Computed values

Compound	Symmetry	Case	expt.	Method	Result
ScCoIr2B2	Cccm	-	-	DFT-r2SCAN	lattice constant a 5.184 Å; lattice constant b 9.249 Å; lattice constant c 6.013 Å; density 11.75 g/cm³; mean distance to the nearest neighbour 2.272 Å; shortest distance from Sc to its first shell of neighbours 2.996 Å
Zr2Co2Cu	Immm	-	-	DFT-r2SCAN	lattice constant a 3.990 Å; lattice constant b 5.140 Å; lattice constant c 7.428 Å; density 7.932 g/cm³; mean distance to the nearest neighbour 2.429 Å
CsKCd2As2	C2/m	-	-	DFT-r2SCAN	lattice constant a 7.888 Å; lattice constant b 4.561 Å; lattice constant c 10.83 Å; density 4.661 g/cm³; mean distance to the nearest neighbour 3.008 Å; mean distance from As to its 3 nearest neighbours 2.632 Å
B11 TiAg	P4/nmm	-	a = 4.11 Å (tP4)	DFT-r2SCAN	lattice constant a 2.900 Å; lattice constant c 8.150 Å; density 7.548 g/cm³; mean distance to the nearest neighbour 2.844 Å; shortest distance from Ag to its first shell of neighbours 2.900 Å; longest distance from Ag to its first shell of neighbours 2.930 Å
Pb2SnS2Te	P-3m1	+2.4% [0001] uniaxial strain	-	DFT-HSE06	lattice constant a 4.276 Å; lattice constant c 10.81 Å; density 7.030 g/cm³; mean distance to the nearest neighbour 3.016 Å; shortest distance from Te to its first shell of neighbours 3.220 Å; longest distance from Te to its first shell of neighbours 3.220 Å
AlB2N3	I-4m2	+0.5% biaxial strain in the (001) plane	-	DFT-r2SCAN	lattice constant a 2.726 Å; lattice constant c 11.86 Å; density 3.415 g/cm³; mean distance to the nearest neighbour 1.653 Å; shortest distance from B to its first shell of neighbours 1.617 Å; longest distance from B to its first shell of neighbours 1.624 Å
Ga2Al2B3As7	I-4m2	-	-	DFT-r2SCAN	lattice constant a 3.707 Å; lattice constant c 38.07 Å; density 4.763 g/cm³; mean distance to the nearest neighbour 2.254 Å
K5AuO2S	P4/mmm	-	-	DFT-PBEsol	lattice constant a 5.200 Å; lattice constant c 8.989 Å; density 3.119 g/cm³; mean distance to the nearest neighbour 2.483 Å
Hf3TaC4	Pmmm	-	-	DFT-r2SCAN	lattice constant a 3.242 Å; lattice constant b 4.582 Å; lattice constant c 6.493 Å; density 13.16 g/cm³; mean distance to the nearest neighbour 2.279 Å
Pb5SSe3Te	I4mm	-	-	DFT-HSE06	lattice constant a 4.390 Å; lattice constant c 31.42 Å; density 7.857 g/cm³; mean distance to the nearest neighbour 2.946 Å; shortest distance from Te to its first shell of neighbours 3.136 Å; longest distance from Te to its first shell of neighbours 3.397 Å
NiCu3	C2/m	-	-	DFT-PBEsol	lattice constant a 4.324 Å; lattice constant b 2.491 Å; lattice constant c 8.307 Å; density 9.396 g/cm³; mean distance to the nearest neighbour 2.483 Å; mean distance from Cu to its 12 nearest neighbours 2.501 Å
D019 Fe3Ga	P6_3/mmc	+0.8% [0001] uniaxial strain	-	DFT-PBEsol	lattice constant a 5.085 Å; lattice constant c 4.145 Å; density 8.489 g/cm³; mean distance to the nearest neighbour 2.467 Å; shortest distance from Fe to its first shell of neighbours 2.441 Å; longest distance from Fe to its first shell of neighbours 2.644 Å